crystal; method; lattice parameter a [Å]; crystallographic density Dx [g/cm³]; mean distance to the closest neighbouring atom [Å]; separation of the closest pair of atoms [Å]; measured
L12 FePd3; PBE; 3.888; 10.60; 2.749; 2.749; a = 3.84 Å (L1_2 (AuCu3 type))